Calculated properties

Mn3GeN in I4/mcm | r2SCAN (remark: metallic, and in good metals electrons carry most of the heat) | B/G ratio 1.80 | longitudinal speed of sound 5.21 km/s | shear-wave speed c_s 2.95 km/s | average sound velocity 3.28 km/s | Debye temperature (Θ_D) 420 K | minimum lattice thermal conductivity κ_min 1.1 W/(m K)
BaSr2 in Pnma | r2SCAN | minimum Sr–Sr interatomic distance 4.17 Å | minimum Ba–Sr interatomic distance 4.39 Å